* LiNbO3 (lithium metaniobate) in P4/mbm, No. 127: PBE0@PBE computed smallest direct gap 4.628 eV; vs observed: LiNbO3 (R3c): smallest direct gap = 4.3 eV (single crystal, 298 K, direct transition)
* WNbS3Se in P3m1, No. 156: r²SCAN+D3(BJ)-ATM density of states within about 0.2 eV of the Fermi level 0.447 states/eV per atom
* KBiNb2O6 in P4/mmm, No. 123: SCAN density of states within about 0.2 eV of the Fermi level 0.427 states/eV per atom
* Ta3NbO10 in Pm, No. 6, (001) in-plane biaxial strain of -1.2%: PBEsol longest distance from O to its first shell of neighbours 2.213 Å, strain normal to the (001) plane 1.466 %
* Co8Au2Zn3 in I-43m, No. 217: PBE volume 12.8 Å³ per atom
* Mg2SnSiN4 in I-4, -1% biaxial strain in the (001) plane: PBEsol electron effective mass 0.26 electron masses
* LaBiAl2O6 in I-42m: PBEsol electron effective mass 0.29 electron masses
* Sn6S5Se in C2/m, No. 12: PBE volume 25.3 Å³ per atom